Calculated properties

crystal & space group & system & method & remark & log₁₀ solubility of Ar (Ar/host atomic ratio) at 100 °C & log₁₀ solubility of Ar (Ar/host atomic ratio) at 400 °C & log₁₀ solubility of Ar (Ar/host atomic ratio) at 800 °C \\
\hline
trinickel silicide & Pm-3m, no. 221 & Ar at an interstitial site, Ar kicks one Si atom off its site and occupies it, Ar pressure of 1 bar, assuming no compound formation & r2SCAN+rVV10 on rescaled r2SCAN geometries & not checked against measurements; the lowest interstitial has a host atom off its site, which may take a high barrier to reach; in the undisturbed crystal it would dissolve less, bind to vacancies more strongly and perhaps move faster; the small cell strains the interstitial, raising its energy & -166.1 & -94.5 & -61.3 \\
molybdenum mononitride & Pnma, no. 62 & Ar at an interstitial site, Ar kicks one N atom off its site and occupies it, Ar pressure of 1 bar, assuming no compound formation & DFT (r2SCAN) & not checked against measurements; the defect's cell may have distorted, which slightly raises its energy; the small cell strains the interstitial, raising its energy & -179.0 & -102.3 & -66.8 \\